Calculated properties

clean α-Al₂O₃(0001), surface O atom (bonded to 5 Al; 2.2 Å below the adsorbate-free surface's top heavy atom; one of 2 alike) beside intact adsorbed AlEt3, at a coverage of 0.73/nm² / r2SCAN+rVV10 (remark: at best metastable, as a reacted form is lower) / smallest bonded O–Al distance: 1.86 Å / longest O-Al bond distance: 2.18 Å